Calculations on a random substitutional alloy of AlSb1−xPx (x = 0.255) (F-43m, #216) with r2SCAN+rVV10 yield a cell volume per atom of 26.6 Å^3/atom.
With r2SCAN+U, we obtain for Y2Fe2O7 (Fd-3m, #227) a cell volume per atom of 11.4 Å^3/atom.
Calculations on Sc5Hf3N8 (R-3m, #166) with DFT (r2SCAN) yield a cell volume per atom of 11.4 Å^3/atom.
With DFT (r2SCAN), we obtain for a random substitutional alloy of Cu2Zn0.25Fe0.75SiS4 (Pmn21, #31) a cell volume per atom of 17.9 Å^3/atom.